First-principles data

According to optB88-vdW, HgTeSe2 in #12 has a G_VRH of 16.69 GPa, a Young's modulus (Voigt–Reuss–Hill average) of 43.12 GPa and a Hill-averaged Poisson ratio of 0.292.

At the PET-OMat-S (machine-learned potential) level, GePb4C4Sn in #82 shows a G_VRH of 47.89 GPa, a Young's modulus (Voigt–Reuss–Hill average) of 117.9 GPa, an elastic constant C11 of 129.4 GPa, an elastic constant C12 of 40.03 GPa, an elastic constant C13 of 50.62 GPa and an elastic constant C33 of 116.2 GPa.

At the SevenNet-l3i5 (machine-learned potential) level, Sr2FeTaO6 in Fm-3m shows a G_VRH of 82.75 GPa, a Young's modulus (Voigt–Reuss–Hill average) of 210.7 GPa, an elastic constant C11 of 265.4 GPa, an elastic constant C12 of 99.69 GPa, an elastic constant C44 of 82.70 GPa and a Hill-averaged Poisson ratio of 0.273.

At the MACE-MPA-0 (machine-learned potential) level, MgNi2Ga in P42/mmc shows a G_VRH of 41.48 GPa, a Young's modulus (Voigt–Reuss–Hill average) of 111.1 GPa, a highest Γ-point phonon frequency of the simulation cell of 323.3 1/cm, an energy relative to the Fm-3m ordering of 20.11 meV atom⁻¹ and a Hill-averaged Poisson ratio of 0.339.

According to PET-OMat-S (machine-learned potential), InVF6 in #225 has a G_VRH of 39.72 GPa, a Young's modulus (Voigt–Reuss–Hill average) of 104.1 GPa, an elastic constant C11 of 233.5 GPa, an elastic constant C12 of 20.32 GPa, an elastic constant C44 of 17.51 GPa and a Hill-averaged Poisson ratio of 0.310.

At the DFT-PBEsol level, Ga2Al4N3P3 in #156 shows a G_VRH of 56.01 GPa, a Young's modulus (Voigt–Reuss–Hill average) of 144.5 GPa, an elastic constant C11 of 187.2 GPa, an elastic constant C12 of 66.98 GPa, an elastic constant C13 of 75.59 GPa and an elastic constant C33 of 228.9 GPa.

According to PET-OMat-S (machine-learned potential), Mg2Y3Al in P-3m1 (on the lattice of Mg2Y3In) has a G_VRH of 27.76 GPa, a Young's modulus (Voigt–Reuss–Hill average) of 68.07 GPa, an elastic constant C11 of 89.52 GPa, an elastic constant C12 of 22.29 GPa, an elastic constant C13 of 12.42 GPa and an elastic constant C33 of 99.52 GPa.

At the PET-OMat-S (machine-learned potential) level, TaIr2Al3 in #123 shows a G_VRH of 103.5 GPa, a Young's modulus (Voigt–Reuss–Hill average) of 264.0 GPa, an elastic constant C11 of 358.2 GPa, an elastic constant C12 of 107.4 GPa, an elastic constant C13 of 140.6 GPa and an elastic constant C33 of 273.5 GPa.

At the PET-OMAD-S (machine-learned potential) level, PbZn3Se3Te in #44 shows a G_VRH of 13.87 GPa, a Young's modulus (Voigt–Reuss–Hill average) of 36.98 GPa, a Hill-averaged Poisson ratio of 0.333, an isotropic aggregate V_P of 3.007 km/s, a polycrystalline shear wave velocity of 1.505 km/s and an elastic Debye temperature θ_D of 169.6 K.

According to DFT-r2SCAN, K2NiH4 in #139 (cell parameters taken from Rb2NiH4) has a G_VRH of 6.93 GPa, a Young's modulus (Voigt–Reuss–Hill average) of 16.54 GPa, an elastic constant C11 of 19.44 GPa, an elastic constant C12 of 4.70 GPa and an elastic constant C13 of 1.79 GPa.

According to PET-OMAD-S (machine-learned potential), HfZr3Ti3Al in #156 has a G_VRH of 22.98 GPa, a Young's modulus (Voigt–Reuss–Hill average) of 63.98 GPa, an elastic constant C11 of 125.2 GPa, an elastic constant C12 of 100.3 GPa, an elastic constant C13 of 66.84 GPa and an elastic constant C33 of 169.9 GPa.

According to PET-OMat-S (machine-learned potential), Y5AuIn4 in P4/mmm has a G_VRH of 27.82 GPa, a Young's modulus (Voigt–Reuss–Hill average) of 72.32 GPa, an elastic constant C11 of 84.56 GPa, an elastic constant C12 of 44.28 GPa, an elastic constant C13 of 52.05 GPa and an elastic constant C33 of 76.50 GPa.

At the EAM (force field) level, Fe8PtNi in #156 shows a G_VRH of 32.88 GPa, a Young's modulus (Voigt–Reuss–Hill average) of 90.36 GPa, an elastic constant C11 of 168.2 GPa, an elastic constant C12 of 130.6 GPa, an elastic constant C13 of 64.83 GPa and an elastic constant C33 of 220.7 GPa.

At the Stillinger-Weber (force field) level, Cd6SSe2Te3 in #6 shows a G_VRH of 25.05 GPa, a Young's modulus (Voigt–Reuss–Hill average) of 64.02 GPa, a Hill-averaged Poisson ratio of 0.278, an isotropic aggregate V_P of 3.773 km/s, a polycrystalline shear wave velocity of 2.092 km/s and an elastic Debye temperature θ_D of 222.9 K.

At the DFT-r2SCAN level, MnAl2HfO6 in #146 (remark: not the ground state) shows a G_VRH of 98.60 GPa, a Young's modulus (Voigt–Reuss–Hill average) of 252.4 GPa, an elastic constant C11 of 388.2 GPa, an elastic constant C12 of 179.8 GPa, an elastic constant C13 of 95.84 GPa and an elastic constant C33 of 261.6 GPa.

According to MACE-MPA-0 (machine-learned potential), La2CoLiC in #123 has a G_VRH of 28.89 GPa, a Young's modulus (Voigt–Reuss–Hill average) of 76.16 GPa, an elastic constant C11 of 121.7 GPa, an elastic constant C12 of 30.33 GPa, an elastic constant C13 of 32.64 GPa and an elastic constant C33 of 212.1 GPa.

According to PET-OMat-S (machine-learned potential), V2WMn2 in #166 has a G_VRH of 91.82 GPa, a Young's modulus (Voigt–Reuss–Hill average) of 238.5 GPa, an elastic constant C11 of 316.2 GPa, an elastic constant C12 of 131.4 GPa, an elastic constant C13 of 142.3 GPa and an elastic constant C33 of 311.9 GPa.

At the DFT-r2SCAN level, CaCdV2O7 in #5 shows a G_VRH of 30.23 GPa, a Young's modulus (Voigt–Reuss–Hill average) of 81.22 GPa, a Hill-averaged Poisson ratio of 0.343, an isotropic aggregate V_P of 5.738 km/s and a polycrystalline shear wave velocity of 2.803 km/s.

According to MACE-MPA-0 (machine-learned potential), Nb5RuGe2 in P-4m2 has a G_VRH of 71.66 GPa, a Young's modulus (Voigt–Reuss–Hill average) of 191.8 GPa, an elastic constant C11 of 320.5 GPa, an elastic constant C12 of 125.0 GPa, an elastic constant C13 of 130.9 GPa and an elastic constant C33 of 372.7 GPa.

According to SevenNet-l3i5 (machine-learned potential), MnZn12 in Im-3 has a G_VRH of 8.70 GPa, a Young's modulus (Voigt–Reuss–Hill average) of 25.04 GPa, an elastic constant C11 of 72.50 GPa, an elastic constant C12 of 65.71 GPa, an elastic constant C44 of 16.02 GPa and a Hill-averaged Poisson ratio of 0.439.

According to DFT-PBEsol, Ru2SiGe in #4 has a G_VRH of 98.17 GPa, a Young's modulus (Voigt–Reuss–Hill average) of 255.1 GPa, a Hill-averaged Poisson ratio of 0.299, an isotropic aggregate V_P of 6.063 km/s and a polycrystalline shear wave velocity of 3.246 km/s.

According to PET-OMat-S (machine-learned potential), TaIr in Pnma has a G_VRH of 100.4 GPa, a Young's modulus (Voigt–Reuss–Hill average) of 265.2 GPa, a Hill-averaged Poisson ratio of 0.320, an isotropic aggregate V_P of 4.487 km/s, a polycrystalline shear wave velocity of 2.307 km/s and an elastic Debye temperature θ_D of 302.7 K.

At the PET-OMAD-S (machine-learned potential) level, Y2Pt3PdGa2 in #156 shows a G_VRH of 44.07 GPa, a Young's modulus (Voigt–Reuss–Hill average) of 118.5 GPa, an elastic constant C11 of 195.5 GPa, an elastic constant C12 of 118.0 GPa, an elastic constant C13 of 83.30 GPa and an elastic constant C33 of 189.9 GPa.

At the MACE-MPA-0 (machine-learned potential) level, MnAu2Ga in Pmmm (remark: doubtful: it relaxed to a cell whose proportions differ from the given one's by over 8%) shows a G_VRH of 17.63 GPa, a Young's modulus (Voigt–Reuss–Hill average) of 49.86 GPa, a Hill-averaged Poisson ratio of 0.414, an isotropic aggregate V_P of 3.077 km/s, a polycrystalline shear wave velocity of 1.178 km/s and an elastic Debye temperature θ_D of 154.9 K.